[DFT-r2SCAN] Ti4Mn4H (space group I4/mmm, no. 139): largest atomic moment = 2.64 μB, magnetisation = 0.44 T, size of the spin polarisation at Fermi level = 51 %, lead of parallel spins over the best other order = 83 meV per magnetic atom
[r2SCAN+rVV10] Cr3S4-type tricobalt tetraselenide: largest atomic moment = 2.04 μB, magnetisation = 0.00 T, size of the spin polarisation at Fermi level = 0.00 %, lead of parallel spins over the best other order = -63.4 meV per magnetic atom
[r2SCAN+U] NiWSiO6 (space group P1, no. 1) (remark: the magnetic order is undecided): largest atomic moment = 1.71 μB, magnetisation = 0.00 T, lead of parallel spins over the best other order = -3 meV per magnetic atom
[r2SCAN+rVV10] Ca5P3 (space group P63/mcm, no. 193) (remark: the magnetic order is undecided): largest atomic moment = 0.06 μB, magnetisation = 0.06 T, size of the spin polarisation at Fermi level = 6 %
[DFT-r2SCAN] Ni11Sb (space group P4/nmm, no. 129) (remark: the magnetic order is undecided): largest atomic moment = 0.85 μB, magnetisation = 0.59 T, size of the spin polarisation at Fermi level = 64 %, lead of parallel spins over the best other order = 0.0 meV per magnetic atom
[DFT-r2SCAN] Zr6SnSi2 (space group P21/m, no. 11) (remark: the magnetic order is undecided): largest atomic moment = 0.21 μB, magnetisation = 0.00 T, size of the spin polarisation at Fermi level = 13 %, lead of parallel spins over the best other order = -2 meV per magnetic atom
[DFT-r2SCAN] Mg2V3S5 (space group C2/c, no. 15): largest atomic moment = 2.36 μB, magnetisation = 0.00 T, lead of parallel spins over the best other order = -168 meV per magnetic atom
[r2SCAN+U+rVV10] CuCoAsO5 (space group P21/c, no. 14) (remark: the magnetic order is undecided): largest atomic moment = 0.62 μB, magnetisation = 0.00 T, lead of parallel spins over the best other order = -21 meV per magnetic atom
[r2SCAN+U+rVV10] CrRuF8 (space group P-1, no. 2): largest atomic moment = 2.03 μB, magnetisation = 0.00 T, size of the spin polarisation at Fermi level = 100 %, lead of parallel spins over the best other order = -60 meV per magnetic atom
[r2SCAN+U] MnFeO3 (space group P-1, no. 2): largest atomic moment = 3.88 μB, magnetisation = 0.23 T, lead of parallel spins over the best other order = -147 meV per magnetic atom
[r2SCAN+rVV10] ZrV2S5 (space group C2/m) (remark: the magnetic order is undecided): largest atomic moment = 1.90 μB, magnetisation = 0.29 T, size of the spin polarisation at Fermi level = 58 %, lead of parallel spins over the best other order = 0.0 meV per magnetic atom
[r2SCAN+rVV10] Mn2Pd (space group I4/mmm): largest atomic moment = 3.93 μB, magnetisation = 0.00 T, size of the spin polarisation at Fermi level = 0.00 %, lead of parallel spins over the best other order = -281.6 meV per magnetic atom